Simulation summary

According to harmonic transition-state theory on optB88-vdW//rev-vdW-DF2, the reaction of adsorbed MoO2Br2 with adsorbed Si to form adsorbed MoO2Br and adsorbed SiBr on the Si-terminated (110) facet of Mo3Si (remark: the same calculation in rev-vdW-DF2 missed its lab check on barriers; the saddle has no imaginary mode on a rigid slab; the barrier may be too low, as DFT didn't follow the whole path) has a log10 of the forward rate constant in s⁻¹ at 200 °C, per site at unit coverages of 1.8, a log10 of the forward rate constant in s⁻¹ at 300 °C, per site at unit coverages of 3.7, a log10 of the forward rate constant in s⁻¹ at 400 °C, per site at unit coverages of 5.0 and a lg(k_rev/s⁻¹) at 300 °C, site-normalised, unit coverages of 5.5. According to GGA-PBEsol, TiO2 (anatase, 8 f.u. cell, 1 Zr in place of Ti) ((001) thin film, 0% in-plane biaxial strain, P-42m, ideal anatase setting with a ≤ b, single domain, clamped cell, 0 K) (remark: the same calculation in r2SCAN+rVV10 missed its lab check) has a mean static relative permittivity of 71.9, a static dielectric constant ε_s normal to the film plane of 27.3, an ε_a(0) of 94.2, a static dielectric constant along b of 94.2 and a static k value in the c direction of 27.3.